| Compound | Case | Method | Result |
|---|---|---|---|
| second intermediate in the aqueous cleavage of the Si-Ge bond of Si(GeH3)(OH)2-GeH3 (a cluster model of SiGe) by F⁻ with NH4⁺ | 3 further explicit waters, etchant at 1 mol/L, its parts already together, associative path; at this point: with the bond broken and a new group on the center | B3LYP-D4/C-PCM | Si–Ge distance to the leaving group 4.776 Å; new Si–F bond length 1.629 Å; angle subtended at the central atom by the added group and the leaving group 49 ° |
| the first transition state in the aqueous cleavage of the Si-Ge bond of Si(GeH3)(OH)2-GeH3 (a cluster model of SiGe) by HF2⁻ | no further explicit waters, etchant at 1 mol/L, associative path; at this point: Si-F forms | B3LYP-D4/C-PCM | Si–Ge distance to the leaving group 2.395 Å; magnitude of the imaginary frequency ν‡ 85 1/cm; interatomic distance r(Si-F) for the developing bond 2.202 Å; ∠(forming bond, bond to LG) 79 ° |
| second intermediate in the aqueous cleavage of the Si-Ge bond of Si(GeH3)(OH)2-GeH3 (a cluster model of SiGe) by water (helped by H3PO4) | 3 further explicit waters, etchant at 1 mol/L, associative path; at this point: with the bond broken and a new group on the center | B3LYP-D4/C-PCM | Si–Ge distance to the leaving group 4.231 Å |
| the second transition state in the aqueous cleavage of the Si-Ge bond of SiH(GeH3)2-GeH3 (a cluster model of SiGe) by water | 3 further explicit waters, in pure water, associative path; at this point: Si-Ge breaks | B3LYP-D4/C-PCM | Si–Ge distance to the leaving group 3.207 Å; magnitude of the imaginary frequency ν‡ 55 1/cm |
| intermediate in the aqueous oxidation of the Si-Ge bond of Si(GeH3)2F-GeH3 (a cluster model of SiGe) by peracetic acid | 3 further explicit waters, etchant at 1 mol/L, multistep oxidation; at this point: adduct | B3LYP-D4/C-PCM | Si–Ge distance to the leaving group 2.408 Å; new Si–O bond length 2.033 Å; angle subtended at the central atom by the added group and the leaving group 82 ° |
| first transition state in the aqueous oxidation of the Si-Ge bond of Si(GeH3)(OH)2-GeH3 (a cluster model of SiGe) by peracetic acid with HF | 3 further explicit waters, etchant at 1 mol/L, its parts already together, multistep oxidation; at this point: Si-O forms and H transfer | B3LYP-D4/C-PCM | Si–Ge distance to the leaving group 2.397 Å; magnitude of the imaginary frequency ν‡ 140 1/cm; interatomic distance r(Si-O) for the developing bond 2.224 Å; ∠(forming bond, bond to LG) 85 ° |
| second intermediate in the cleavage of the Si–Ge bond of the SiGe cluster model SiH3-GeH3 by OH⁻ in aqueous solution | 3 further explicit waters, etchant at 1 mol/L, associative path; at this point: with the bond broken and a new group on the center | B3LYP-D4/C-PCM | Si–Ge distance to the leaving group 4.169 Å; new Si–O bond length 1.656 Å; angle subtended at the central atom by the added group and the leaving group 77 ° |
| second transition state for Si–Ge bond breaking in SiGe wet etching by aqueous F⁻ (cluster model Si(OH)3-GeH3) | 3 further explicit waters, etchant at 1 mol/L, associative path; at this point: Si-Ge breaks | B3LYP-D4/C-PCM | Si–Ge distance to the leaving group 2.936 Å; magnitude of the imaginary frequency ν‡ 100 1/cm |